Relaxed structures from a DFT study of Be on B's site next to O on N's site in BN (F-43m)

They can include metastable forms and reference structures, such as a clean host or a free molecule. Learned potentials proposed many of the starting structures, and made any amorphous part.

A periodic cell (B127BeN127O), relaxed in HSE06:
256
Lattice="-7.1926 7.1926 7.1926 7.1926 -7.1926 7.1926 7.1926 7.1926 -7.1926" pbc="T T T"
B 7.192 5.395 -5.394
N 4.495 4.495 -4.495
N 8.092 4.496 -4.495
N 6.292 6.293 -4.496
B 3.595 3.597 -3.596
B 7.193 3.596 -3.597
B 5.394 5.394 -3.598
B 5.391 8.988 -3.599
N 4.492 2.701 -2.697
N 2.696 4.497 -2.697
N 6.294 4.495 -2.698
N 4.495 6.294 -2.698
N 6.292 8.091 -2.697
N 4.494 9.89 -2.697
B 3.595 1.8 -1.797
B 7.189 1.799 -1.795
B 10.79 1.8 -1.796
B 1.798 3.598 -1.797
B 5.394 3.596 -1.799
B 8.991 3.596 -1.799
B 3.597 5.395 -1.801
B 7.194 5.394 -1.8
B 5.396 7.194 -1.801
B 3.596 8.993 -1.801
N 4.491 0.903 -0.896
N 8.09 0.911 -0.888
N 2.696 2.7 -0.897
N 6.291 2.701 -0.897
N 9.889 2.696 -0.901
N 0.9 4.498 -0.896
N 4.495 4.497 -0.899
N 8.092 4.495 -0.9
N 2.698 6.296 -0.901
N 6.295 6.294 -0.901
N 0.899 8.093 -0.899
N 4.495 8.093 -0.9
N 2.696 9.892 -0.901
B 3.594 0.002 0.003
B 7.188 0.003 0.003
B 14.383 0 -0.001
B 1.795 1.795 -0.001
B 5.392 1.799 0.002
B 8.987 1.8 0.004
B 12.585 1.797 0
B 3.597 3.595 -0.001
B 7.193 3.596 0
B 10.788 3.596 -0.001
B 1.8 5.397 -0.002
B 5.402 5.392 -0.008
B 3.597 7.195 -0.01
B 1.795 9 -0.008
B -0.001 10.791 0
N 0.897 -0.899 0.899
N 4.491 -0.898 0.903
N 8.089 -0.898 0.901
N 11.687 -0.9 0.899
N 2.695 0.9 0.9
N 6.29 0.903 0.903
N 9.888 0.899 0.899
N 13.483 0.896 0.896
N 0.897 2.687 0.888
N 4.493 2.7 0.901
N 8.091 2.701 0.902
N 11.684 2.695 0.896
N 2.697 4.506 0.906
N 6.293 4.497 0.899
N 0.908 6.295 0.906
N 4.499 6.295 0.895
N -0.897 8.091 0.901
N 2.697 8.097 0.895
N 0.899 9.891 0.899
N -0.897 11.688 0.902
B 3.594 -1.795 1.8
B 7.192 -1.797 1.798
B 1.796 0.002 1.799
B 5.391 0.002 1.8
B 8.988 0 1.797
B 12.584 -0.001 1.797
B -0.005 1.796 1.796
B 3.591 1.8 1.803
B 7.191 1.8 1.799
B 10.786 1.796 1.797
B 1.777 3.59 1.803
B 5.395 3.595 1.797
B 8.99 3.597 1.799
B -0.007 5.375 1.803
B 3.633 5.372 1.761
B 7.195 5.395 1.797
B -1.797 7.189 1.803
B 1.775 7.231 1.761
B 5.404 7.195 1.797
B -0.002 8.992 1.797
B 3.597 9.002 1.797
B -1.797 10.788 1.799
B 1.797 10.793 1.797
N 0.855 4.452 2.647
O 2.75 6.347 2.644
N 4.495 -2.696 2.698
N 8.091 -2.696 2.698
N 2.695 -0.898 2.699
N 6.292 -0.898 2.698
N 9.888 -0.9 2.697
N 0.897 0.898 2.697
N 4.494 0.9 2.699
N 8.09 0.9 2.698
N 11.684 0.896 2.697
N -0.912 2.686 2.695
N 2.694 2.697 2.7
N 6.291 2.7 2.698
N 9.888 2.698 2.697
N 4.488 4.506 2.697
N 8.091 4.497 2.698
N -0.901 6.292 2.7
N 6.295 6.296 2.696
N -2.698 8.092 2.699
N 0.908 8.086 2.697
N 4.499 8.097 2.697
N -0.897 9.889 2.698
N 2.698 9.892 2.696
B 3.597 -3.592 3.597
B 7.194 -3.593 3.597
B 1.797 -1.797 3.597
B 5.394 -1.796 3.597
B 8.99 -1.797 3.596
B -0.001 0.001 3.596
B 3.595 0.002 3.598
B 7.192 0 3.596
B 10.787 -0.001 3.594
B 1.796 1.801 3.598
B 5.395 1.795 3.599
B 8.989 1.799 3.595
B -3.597 3.597 3.596
B -0.002 3.595 3.581
B 3.591 3.59 3.617
B 7.191 3.598 3.596
B -1.797 5.393 3.598
Be 1.768 5.366 3.626
B 5.396 5.397 3.594
B -3.596 7.193 3.598
B -0.007 7.189 3.617
B 3.633 7.231 3.619
B -1.802 8.993 3.599
B 1.8 8.994 3.594
N 4.495 -4.494 4.495
N 8.092 -4.494 4.497
N 2.696 -2.697 4.495
N 6.294 -2.696 4.497
N 0.899 -0.899 4.495
N 4.495 -0.899 4.497
N 8.092 -0.899 4.496
N 2.697 0.898 4.497
N 6.296 0.897 4.496
N 9.889 0.9 4.495
N 0.9 2.697 4.494
N 4.506 2.687 4.497
N 8.09 2.699 4.495
N -4.497 4.496 4.495
N -0.901 4.497 4.494
N 2.747 4.452 4.539
N 6.29 4.498 4.494
N -2.699 6.295 4.497
N 0.855 6.345 4.539
N 4.488 6.295 4.486
N -4.496 8.093 4.497
N -0.911 8.104 4.497
N 2.697 8.086 4.486
N 0.9 9.888 4.494
B 7.193 -5.394 5.395
B 5.394 -3.594 5.395
B 3.595 -1.797 5.394
B 7.193 -1.797 5.396
B 1.798 0.001 5.395
B 5.395 0 5.396
B 8.99 0.002 5.391
B 0.002 1.802 5.392
B 3.598 1.796 5.399
B 7.191 1.799 5.393
B -1.796 3.6 5.392
B 1.813 3.595 5.396
B 5.394 3.594 5.398
B 8.989 3.599 5.392
B -3.597 5.396 5.395
B -0.002 5.41 5.396
B 3.591 5.375 5.401
B 7.191 5.396 5.393
B -5.395 7.193 5.394
B -1.802 7.195 5.399
B 1.777 7.189 5.401
B 5.395 7.195 5.396
N 6.291 -4.496 6.291
N 4.492 -2.697 6.291
N 2.697 -0.899 6.294
N 6.295 -0.899 6.296
N 0.899 0.899 6.294
N 4.498 0.896 6.297
N -0.899 2.698 6.293
N 2.699 2.686 6.306
N 6.296 2.696 6.295
N -2.699 4.496 6.294
N 0.9 4.497 6.295
N 4.506 4.495 6.305
N 8.09 4.497 6.293
N -4.497 6.295 6.294
N -0.912 6.297 6.306
N 2.694 6.292 6.295
N 6.291 6.294 6.291
N 4.493 8.091 6.291
B 7.189 -3.599 7.193
B 1.799 -1.798 7.192
B 5.39 -1.8 7.191
B 0.003 0.001 7.191
B 3.597 -0.001 7.195
B 7.19 0.002 7.192
B -1.796 1.802 7.19
B 1.801 1.796 7.196
B 5.394 1.797 7.194
B -3.597 3.6 7.191
B 0.002 3.6 7.19
B 3.598 3.593 7.196
B -5.396 5.397 7.192
B -1.802 5.398 7.196
B 1.796 5.393 7.191
B 5.395 5.392 7.196
B 3.591 7.189 7.191
N 2.696 -2.698 8.091
N 6.282 -2.698 8.08
N 0.899 -0.899 8.092
N 4.495 -0.9 8.093
N -0.899 0.9 8.091
N 2.697 0.896 8.096
N -2.697 2.699 8.091
N 0.899 2.697 8.093
N 4.498 2.695 8.096
N -4.497 4.497 8.092
N -0.9 4.496 8.093
N 2.697 4.494 8.093
B 5.391 -3.6 8.989
B 3.597 -1.799 8.992
B 1.8 -0.001 8.992
B 0.003 1.801 8.991
B 3.597 1.796 8.993
B -1.797 3.6 8.991
B 1.798 3.597 8.991
B 3.595 5.393 8.99
N 4.493 -2.698 9.89
N 2.697 -0.9 9.891
N 0.899 0.9 9.891
N -0.898 2.7 9.891
N 2.697 2.698 9.891
B 1.798 -1.797 10.789
B 0.003 0.002 10.789
B -1.79 1.807 10.792
B 1.799 1.799 10.79
N 0.898 -0.899 11.687
N -0.899 0.9 11.687
N 0.898 0.897 13.483

A periodic cell (B127BeN127O), relaxed in DD-r2SCAN (22.4% exact exchange):
256
Lattice="-7.1836 7.1836 7.1836 7.1836 -7.1836 7.1836 7.1836 7.1836 -7.1836" pbc="T T T"
N 8.079 6.286 -6.286
B 7.183 5.388 -5.387
N 4.49 4.489 -4.489
N 8.082 4.49 -4.489
N 6.284 6.285 -4.49
B 3.59 3.592 -3.592
B 5.387 5.387 -3.593
B 5.384 8.977 -3.595
N 4.486 2.697 -2.693
N 2.693 4.491 -2.693
N 6.286 4.489 -2.694
N 4.489 6.285 -2.694
N 6.284 8.081 -2.694
N 4.488 9.877 -2.694
B 3.59 1.797 -1.794
B 7.18 1.796 -1.793
B 10.776 1.797 -1.794
B 1.796 3.593 -1.794
B 5.387 3.591 -1.797
B 8.979 3.591 -1.797
B 3.592 5.388 -1.799
B 7.185 5.387 -1.798
B 5.389 7.184 -1.799
B 3.591 8.982 -1.799
N 4.485 0.901 -0.895
N 8.079 0.91 -0.887
N 2.692 2.697 -0.896
N 6.283 2.697 -0.896
N 9.876 2.692 -0.9
N 0.899 4.492 -0.895
N 4.49 4.491 -0.898
N 8.081 4.489 -0.899
N 2.694 6.287 -0.9
N 6.286 6.285 -0.899
N 0.898 8.083 -0.898
N 4.489 8.082 -0.898
N 2.692 9.879 -0.899
B 3.589 0.001 0.003
B 7.179 0.002 0.003
B 1.792 1.793 -0.001
B 5.385 1.797 0.002
B 8.975 1.797 0.003
B 12.569 1.795 0
B 3.593 3.59 -0.001
B 7.184 3.591 0
B 10.774 3.591 -0.001
B 1.797 5.39 -0.002
B 5.395 5.385 -0.008
B 3.592 7.186 -0.01
B 1.792 8.988 -0.008
N 4.485 -0.897 0.902
N 8.079 -0.897 0.9
N 11.672 -0.899 0.898
N 2.691 0.898 0.899
N 6.282 0.901 0.902
N 9.875 0.897 0.898
N 13.465 0.894 0.895
N 0.896 2.683 0.887
N 4.487 2.697 0.9
N 8.08 2.697 0.901
N 11.669 2.691 0.895
N 2.694 4.5 0.905
N 6.285 4.491 0.897
N 9.876 4.489 0.897
N 0.907 6.287 0.905
N 4.493 6.286 0.894
N -0.896 8.08 0.9
N 2.693 8.086 0.894
N 0.898 9.878 0.897
N -0.896 11.673 0.901
B 3.59 -1.793 1.798
B 7.182 -1.795 1.796
B 1.793 0.001 1.797
B 5.384 0.001 1.798
B 8.977 -0.001 1.795
B 12.568 -0.002 1.795
B -0.005 1.793 1.794
B 3.586 1.798 1.801
B 7.181 1.797 1.797
B 10.772 1.794 1.795
B 1.774 3.586 1.801
B 5.388 3.59 1.794
B 8.979 3.592 1.797
B -0.007 5.367 1.801
B 3.629 5.364 1.758
B 7.186 5.388 1.795
B -1.795 7.179 1.801
B 1.771 7.222 1.758
B 5.397 7.186 1.795
B -0.003 8.981 1.794
B 3.592 8.99 1.794
B -1.796 10.774 1.797
B 1.795 10.779 1.795
N 0.854 4.447 2.644
O 2.745 6.338 2.642
N 4.489 -2.693 2.695
N 8.081 -2.693 2.695
N 2.692 -0.898 2.695
N 6.284 -0.897 2.695
N 9.875 -0.899 2.694
N 0.895 0.897 2.694
N 4.488 0.898 2.696
N 8.079 0.899 2.694
N 11.669 0.894 2.693
N -0.911 2.682 2.691
N 2.69 2.693 2.697
N 6.283 2.697 2.695
N 9.875 2.694 2.694
N 4.482 4.5 2.693
N 8.08 4.491 2.694
N -0.9 6.283 2.697
N 6.287 6.287 2.693
N -2.695 8.081 2.696
N 0.907 8.075 2.693
N 4.493 8.086 2.694
N -0.896 9.876 2.695
N 2.694 9.88 2.693
B 3.592 -3.588 3.592
B 7.185 -3.589 3.593
B 1.795 -1.795 3.592
B 5.387 -1.794 3.593
B 8.979 -1.796 3.591
B -0.001 0.001 3.591
B 3.59 0.001 3.594
B 7.183 0 3.592
B 10.773 -0.001 3.59
B 1.793 1.798 3.594
B 5.388 1.793 3.595
B 8.978 1.797 3.591
B -3.592 3.592 3.591
B -0.002 3.591 3.577
B 3.586 3.586 3.613
B 7.181 3.593 3.591
B -1.795 5.386 3.594
Be 1.767 5.36 3.62
B 5.389 5.39 3.59
B -3.592 7.183 3.594
B -0.007 7.179 3.613
B 3.629 7.222 3.616
B -1.8 8.981 3.595
B 1.797 8.982 3.59
B 0 10.774 3.591
N 4.49 -4.489 4.489
N 8.081 -4.488 4.491
N 2.693 -2.694 4.489
N 6.286 -2.693 4.491
N 0.897 -0.898 4.49
N 4.49 -0.898 4.491
N 8.082 -0.898 4.49
N 2.693 0.897 4.492
N 6.288 0.896 4.49
N 9.876 0.898 4.489
N 0.898 2.693 4.489
N 4.5 2.683 4.491
N 8.079 2.695 4.489
N 2.743 4.447 4.533
N -0.9 4.491 4.489
N 6.282 4.492 4.488
N -2.696 6.286 4.492
N 0.854 6.336 4.533
N 4.482 6.287 4.48
N -4.491 8.083 4.491
N -0.91 8.093 4.491
N 2.694 8.075 4.48
N 0.899 9.875 4.488
B 7.184 -5.387 5.389
B 5.387 -3.59 5.389
B 3.59 -1.796 5.388
B 7.184 -1.795 5.389
B 1.796 0.001 5.388
B 5.388 0 5.389
B 8.978 0.002 5.385
B 0.002 1.799 5.385
B 3.593 1.793 5.392
B 7.182 1.796 5.387
B -1.794 3.595 5.385
B 1.81 3.591 5.389
B 5.387 3.589 5.391
B 8.978 3.594 5.386
B -3.592 5.389 5.388
B -0.002 5.403 5.389
B 3.586 5.367 5.394
B 7.181 5.389 5.387
B -5.389 7.183 5.388
B -1.8 7.186 5.392
B 1.774 7.179 5.394
B 5.388 7.186 5.39
N 6.283 -4.491 6.283
N 4.486 -2.694 6.283
N 2.693 -0.899 6.286
N 6.287 -0.898 6.288
N 0.897 0.897 6.287
N 4.492 0.895 6.289
N -0.898 2.695 6.285
N 2.696 2.682 6.298
N 6.287 2.693 6.287
N -2.696 4.49 6.287
N 0.898 4.491 6.287
N 4.5 4.489 6.297
N 8.079 4.491 6.285
N -4.492 6.286 6.286
N -0.911 6.289 6.298
N 2.69 6.283 6.287
N 6.283 6.285 6.283
N 4.487 8.08 6.283
B 7.18 -3.595 7.184
B 1.797 -1.797 7.183
B 5.384 -1.799 7.183
B 0.002 0.001 7.182
B 3.592 -0.002 7.186
B 7.181 0.002 7.183
B -1.794 1.799 7.181
B 1.798 1.793 7.187
B 5.387 1.795 7.186
B -3.593 3.595 7.182
B 0.002 3.595 7.181
B 3.593 3.588 7.187
B 7.182 3.593 7.184
B -5.39 5.39 7.183
B -1.8 5.391 7.187
B 1.793 5.386 7.182
B 5.388 5.385 7.187
B 3.586 7.179 7.182
B 7.181 7.183 7.183
N 6.274 -2.695 8.07
N 0.898 -0.898 8.082
N 4.489 -0.899 8.083
N -0.898 0.899 8.082
N 2.694 0.894 8.086
N -2.694 2.695 8.082
N 0.897 2.693 8.083
N 4.492 2.691 8.086
N -4.491 4.491 8.082
N -0.9 4.49 8.083
N 2.693 4.488 8.083
B 5.384 -3.596 8.978
B 3.592 -1.797 8.981
B 1.797 -0.001 8.981
B 0.002 1.798 8.98
B 3.592 1.794 8.982
B -1.795 3.595 8.98
B 1.796 3.592 8.979
B 3.59 5.386 8.979
N 4.487 -2.696 9.877
N 2.693 -0.899 9.879
N 0.898 0.898 9.878
N -0.897 2.696 9.878
N 2.693 2.694 9.879
B 1.796 -1.796 10.776
B 0.002 0.002 10.776
B -1.788 1.805 10.779
B 1.797 1.797 10.777
N 2.692 -2.693 11.674
N 0.897 -0.898 11.673
N -0.898 0.899 11.673
N 0.897 0.896 13.467

A periodic cell (B127BeN127O), relaxed in r2SCAN:
256
Lattice="-7.2192 7.2192 7.2192 7.2192 -7.2192 7.2192 7.2192 7.2192 -7.2192" pbc="T T T"
N 8.119 6.317 -6.317
B 7.218 5.415 -5.414
N 4.512 4.511 -4.512
N 8.122 4.512 -4.512
N 6.315 6.316 -4.512
B 3.608 3.61 -3.609
B 5.414 5.414 -3.611
B 5.41 9.021 -3.613
N 4.508 2.71 -2.707
N 2.706 4.513 -2.707
N 6.317 4.511 -2.708
N 4.511 6.316 -2.708
N 6.315 8.121 -2.707
N 4.51 9.926 -2.707
B 3.608 1.806 -1.803
B 7.215 1.805 -1.802
B 10.83 1.806 -1.802
B 1.805 3.611 -1.803
B 5.414 3.609 -1.806
B 9.024 3.608 -1.806
B 3.61 5.415 -1.808
B 7.221 5.413 -1.807
B 5.415 7.22 -1.808
B 3.609 9.026 -1.808
N 4.507 0.906 -0.899
N 8.119 0.914 -0.891
N 2.706 2.71 -0.9
N 6.314 2.71 -0.901
N 9.925 2.705 -0.905
N 0.903 4.514 -0.899
N 4.512 4.513 -0.903
N 8.121 4.511 -0.903
N 2.708 6.319 -0.904
N 6.318 6.316 -0.904
N 0.902 8.123 -0.903
N 4.511 8.122 -0.903
N 2.706 9.928 -0.904
B 3.606 0.002 0.003
B 7.214 0.002 0.004
B 1.801 1.802 -0.001
B 5.412 1.805 0.002
B 9.02 1.806 0.003
B 12.631 1.803 0
B 3.611 3.608 -0.001
B 7.22 3.609 0
B 10.827 3.608 -0.001
B 1.806 5.417 -0.002
B 5.422 5.412 -0.009
B 3.61 7.221 -0.01
B 1.801 9.033 -0.009
N 4.507 -0.901 0.907
N 8.119 -0.902 0.904
N 11.729 -0.904 0.903
N 2.704 0.903 0.904
N 6.313 0.906 0.906
N 9.924 0.902 0.903
N 13.532 0.899 0.9
N 0.9 2.696 0.891
N 4.509 2.71 0.904
N 8.12 2.71 0.905
N 11.726 2.704 0.9
N 2.708 4.522 0.909
N 6.317 4.513 0.902
N 9.925 4.511 0.902
N 0.911 6.318 0.909
N 4.515 6.317 0.899
N -0.901 8.12 0.904
N 2.706 8.126 0.899
N 0.902 9.927 0.902
N -0.9 11.731 0.905
B 3.607 -1.802 1.806
B 7.218 -1.804 1.805
B 1.802 0.001 1.806
B 5.411 0.002 1.807
B 9.021 -0.001 1.804
B 12.63 -0.002 1.804
B -0.005 1.802 1.803
B 3.604 1.807 1.81
B 7.217 1.806 1.806
B 10.826 1.802 1.804
B 1.782 3.604 1.811
B 5.415 3.608 1.803
B 9.023 3.61 1.805
B -0.007 5.393 1.811
B 3.648 5.389 1.765
B 7.222 5.414 1.804
B -1.804 7.214 1.81
B 5.424 7.221 1.804
B 1.778 7.259 1.765
B -0.003 9.025 1.803
B 3.61 9.035 1.803
B -1.804 10.828 1.806
B 1.804 10.833 1.804
N 4.511 -2.706 2.708
N 8.121 -2.707 2.708
N 2.705 -0.902 2.709
N 6.315 -0.902 2.709
N 9.924 -0.903 2.707
N 0.899 0.901 2.707
N 4.51 0.903 2.709
N 8.119 0.903 2.708
N 11.726 0.899 2.707
N -0.916 2.695 2.705
N 2.704 2.706 2.71
N 6.314 2.71 2.708
N 9.924 2.707 2.707
N 0.858 4.469 2.657
N 4.504 4.522 2.706
N 8.12 4.513 2.707
N -0.905 6.314 2.71
N 6.318 6.319 2.706
O 2.757 6.368 2.656
N -2.708 8.121 2.709
N 0.911 8.115 2.706
N 4.515 8.126 2.707
N -0.901 9.925 2.708
N 2.708 9.929 2.706
B 3.61 -3.606 3.61
B 7.221 -3.607 3.611
B 1.804 -1.804 3.61
B 5.414 -1.803 3.611
B 9.023 -1.805 3.609
B -0.001 0.001 3.609
B 3.608 0.001 3.612
B 7.218 0 3.61
B 10.826 -0.001 3.607
B 1.802 1.807 3.612
B 5.414 1.802 3.613
B 9.022 1.806 3.608
B -3.61 3.609 3.609
B -0.002 3.609 3.594
B 3.603 3.604 3.631
B 7.217 3.611 3.609
B -1.804 5.413 3.612
Be 1.775 5.386 3.639
B 5.415 5.417 3.607
B -3.609 7.218 3.612
B -0.007 7.214 3.631
B 3.648 7.259 3.635
B -1.809 9.025 3.613
B 1.806 9.026 3.607
B 0 10.828 3.609
N 4.512 -4.511 4.512
N 8.122 -4.511 4.514
N 2.706 -2.707 4.511
N 6.317 -2.706 4.514
N 0.902 -0.903 4.512
N 4.512 -0.902 4.513
N 8.122 -0.902 4.513
N 2.707 0.901 4.514
N 6.319 0.9 4.513
N 9.925 0.903 4.511
N 0.903 2.706 4.511
N 4.523 2.696 4.514
N 8.119 2.709 4.511
N -0.904 4.513 4.511
N 6.313 4.514 4.51
N -2.71 6.317 4.514
N 4.504 6.318 4.502
N -4.513 8.123 4.513
N -0.915 8.133 4.514
N 2.708 8.115 4.502
N 0.903 9.924 4.51
N 2.757 4.469 4.556
N 0.858 6.367 4.556
B 7.22 -5.414 5.415
B 5.414 -3.608 5.415
B 3.608 -1.805 5.414
B 7.22 -1.804 5.416
B 1.805 0.001 5.415
B 5.415 0 5.416
B 9.023 0.002 5.411
B 0.002 1.808 5.412
B 3.611 1.802 5.419
B 7.217 1.805 5.413
B -1.802 3.613 5.412
B 1.82 3.609 5.416
B 5.414 3.607 5.418
B 9.022 3.612 5.412
B -3.61 5.415 5.415
B -0.002 5.43 5.416
B 3.603 5.393 5.42
B 7.217 5.415 5.413
B -5.415 7.219 5.414
B -1.809 7.222 5.419
B 1.782 7.214 5.42
B 5.415 7.221 5.417
N 6.314 -4.513 6.315
N 4.508 -2.707 6.314
N 2.707 -0.903 6.318
N 6.318 -0.903 6.319
N 0.902 0.901 6.318
N 4.514 0.899 6.32
N -0.903 2.708 6.317
N 2.709 2.695 6.329
N 6.318 2.706 6.319
N -2.709 4.513 6.318
N 0.903 4.513 6.318
N 4.523 4.511 6.328
N 8.119 4.513 6.316
N -4.514 6.317 6.318
N -0.916 6.32 6.329
N 2.704 6.314 6.318
N 6.314 6.316 6.314
N 4.509 8.12 6.315
B 7.215 -3.612 7.219
B 1.806 -1.806 7.219
B 5.41 -1.808 7.219
B 0.003 0.001 7.217
B 3.61 -0.002 7.222
B 7.216 0.002 7.218
B -1.803 1.808 7.217
B 1.807 1.802 7.223
B 5.414 1.803 7.221
B -3.61 3.613 7.217
B 0.002 3.613 7.216
B 3.611 3.606 7.223
B 7.217 3.611 7.219
B -5.416 5.416 7.219
B -1.809 5.418 7.223
B 1.802 5.413 7.218
B 5.414 5.411 7.223
B 3.604 7.214 7.218
B 7.217 7.219 7.218
N 6.305 -2.708 8.11
N 0.902 -0.903 8.122
N 4.511 -0.904 8.123
N -0.903 0.903 8.122
N 2.707 0.899 8.126
N -2.708 2.708 8.122
N 0.902 2.707 8.123
N 4.514 2.704 8.126
N -4.514 4.513 8.122
N -0.904 4.513 8.123
N 2.707 4.51 8.123
B 5.41 -3.614 9.022
B 3.61 -1.806 9.025
B 1.806 -0.001 9.026
B 0.003 1.807 9.024
B 3.61 1.802 9.027
B -1.804 3.613 9.024
B 1.805 3.609 9.024
B 3.608 5.413 9.023
N 4.509 -2.709 9.926
N 2.706 -0.903 9.928
N 0.902 0.903 9.927
N -0.902 2.709 9.927
N 2.707 2.707 9.928
B 1.805 -1.805 10.829
B 0.003 0.002 10.829
B -1.797 1.814 10.832
B 1.806 1.806 10.83
N 2.705 -2.707 11.731
N 0.901 -0.902 11.73
N -0.903 0.904 11.731
N 0.901 0.9 13.533
